We ran HSE06-D3(BJ)//r2SCAN+rVV10 on the reaction In* + 3 F* + 2 H2(g) → In vacancy + InH2F(g) + 2 HF(g) at a top In atom (originally bonded to 6 F) on InF3 (01-12) surface (1.17 nm² cell) (remark: r2SCAN+rVV10 missed its lab check on which materials etch) and found that its overall reaction energy per atom removed is 5.10 eV.

When the reaction Al(Me-amd)(CH3)2* → Al(CH3)2* + Me-amd* on Al/Co-terminated CoAl(110) (Me-amd: N,N'-dimethylacetamidinate) is calculated with harmonic transition-state theory on rev-vdW-DF2 (remark: this method missed its lab check on barriers; a bond is so stretched that an adsorbate may be little more than its pieces; the barrier may be far too high, as the path may not begin at the reactant's lowest pose), the log10 of the forward rate constant in s⁻¹ (200 °C) is 6.2, the log10 of the forward rate constant in s⁻¹ (300 °C) is 7.2 and the log10 of the forward rate constant in s⁻¹ (400 °C) is 7.8.

When the gas-phase oxidative addition Ir(acac)(cod) + HI → IrH(acac)(cod)I (acac: acetylacetonate, cod: 1,5-cyclooctadiene) is calculated with ωB97X-D3(BJ), the I-H distance (broken bond, in the product) is 2.86 Å, the I-H Mayer bond order (broken bond, in the product) is 0.04, the Ir-I distance (new bond in the product) is 2.64 Å, the Ir-I Mayer bond order (new bond in the product) is 0.81, the Ir-H distance (new bond in the product) is 1.56 Å and the Ir-H Mayer bond order (new bond in the product) is 0.84.

When interstitial hydrogen in amorphous indium gallium zinc oxide (In:Ga:Zn = 4:2:3) (mean over samples, Fermi level at the conduction band minimum, against ½H2) is calculated with HSE06 (relaxed in HSE06) (remark: a learned potential made the glass; the activation energy is too high, to judge by measurements), the lowest formation energy plus long-range migration barrier (charge +1) is 0.21 eV.

When an inhibitor layer of (dimethylamino)dimethyl(octyl)silane (bound by SiMe2(nOct)(NMe2) → SiC12H28N* + ½ H2) on bare Mo(110) (1.54 nm² cell) is calculated with optB88-vdW//r2SCAN+rVV10 (remark: r2SCAN+rVV10 missed its lab check on layers' densities and losses), the reaction energy per added molecule (from 0 to 0.7 per nm²) is -2.17 eV, the reaction energy per added molecule (from 0.7 to 1.3 per nm²) is -1.83 eV, the reaction energy per added molecule (from 1.3 to 2 per nm²) is -1.21 eV, the reaction energy per added molecule (from 2 to 2.6 per nm²) is -0.81 eV and the reaction energy per added molecule (from 2.6 to 3.3 per nm²) is 3.29 eV.

We ran r2SCAN ΔSCF on an O atom (bonded to 3 Hf at 1.96 to 2.22 Å; 3.6 Å into the monoclinic HfO2(001) from the electrode's outer plane) in a stack of TaN–monoclinic HfO2–TaN junction with all three layers (001)-oriented (remark: atoms' shifts narrowly missed their lab check; one small model of the interface; the stack has a lower, rebuilt form; the shift's zero is unsure by a few tenths of an eV) and found that its core-level O 1s binding-energy shift (relative to the mean line 3 to 5.5 Å from the metal in the monoclinic HfO2(001)) is 0.31 eV.

When acid hydrolysis of the Si–C bond in the low-k organosilicate cluster model Si(CH3)3-CH3 by aqueous H3O⁺ (3 further explicit waters, etchant at 1 mol/L, an alternative to the lowest path found, direct path with no adduct) is calculated with DLPNO-CCSD(T)/CBS//B3LYP-D4 plus ωB97M-V/SMD solvation (remark: this method missed its lab check; probably too high, as the hydronium must stay beside the bond), the Gibbs energy barrier at 25 °C (largest rise from the reactants or any minimum reached first) is 172.5 kJ/mol.

We ran r2SCAN-D4//ωB97X-D3(BJ) on gaseous SnH2(OMe)2 (name: dihydridodimethoxotin) (remark: not checked against measurements) and found that its vertical ionization energy is 9.27 eV, its adiabatic ionization energy is 8.93 eV, its adiabatic electron affinity is 0.59 eV and its anion vertical detachment energy is 2.09 eV.